Simulation summary

* I-precovered Mo(110) (6.2 I per nm²) with adsorbed SiH4, 1.12 nm² surface supercell: rev-vdW-DF2 (remark: this method missed its lab check on clean surfaces; the layer rearranges into a higher form than its reference, and a lower one may exist; it may split as it lands; an adsorbed state may be short-lived) change in adsorption energy from the clean surface (positive if weaker) 2.08 eV
* RuO(chd) adsorbed on Ru(10-15) precovered with 11.8 O per nm², 1.35 nm² cell, chd: 1,3-cyclohexadiene: rev-vdW-DF2 (remark: this method missed its lab check on clean surfaces; the layer rearranges into a higher form than its reference, and a lower one may exist; an adsorbed state may be short-lived; the search may have missed a lower arrangement of the layer; it binds differently on the clean surface) change in adsorption energy from the clean surface (positive if weaker) 3.21 eV
* CH3CH2O on Rh(111) in the presence of preadsorbed Cp (1.9 × 10¹⁴ cm⁻²), 1.57 nm² surface supercell: optB88-vdW//rev-vdW-DF2 (remark: the same calculation in rev-vdW-DF2 missed its lab check on clean surfaces; the clean surface's cell may differ in width) change in adsorption energy from the clean surface (positive if weaker) 0.13 eV
* (CH3)3CNH2 adsorbed on an Ir(111) slab already carrying 2.5 Me-amd per nm², 1.61 nm² cell, Me-amd: N,N'-dimethylacetamidinate: r2SCAN+rVV10//rev-vdW-DF2 (remark: the same calculation in rev-vdW-DF2 missed its lab check on clean surfaces; the clean surface's cell may differ in width) change in adsorption energy from the clean surface (positive if weaker) 0.58 eV